Formula, Case, Method, Remark, O K-edge absorption onset at a cross section of 0.25 Mb [eV], "O K-edge XAS intensity-weighted average energy (IWAE, 528–548 eV) [eV]", Energy position of peak 1 of 4 in the O K-edge X-ray absorption near-edge structure [eV], O K-edge absorption peak energy (2nd of 4 peaks) [eV], O K-edge absorption peak energy (3rd of 4 peaks) [eV], "X-ray absorption peak energy Ep (O K edge, 4th of 4 peaks) [eV]"
"amorphous mixed oxide of indium, gallium and zinc in the atomic proportions 4:1:1", "O atom (neighbours Ga at 1.84 Å (which has 4 O), Zn at 1.87 Å (4 O), In at 2.15 Å (5 O)), defect-free, quenched sample 4, 1 eV broadening, energy scale calibrated to ZnO's measured peak", r2SCAN with half a core hole, such values missed their lab check; a learned potential made the glass, 532.13, 539.02, 533.8, 535.5, 536.9, 547.0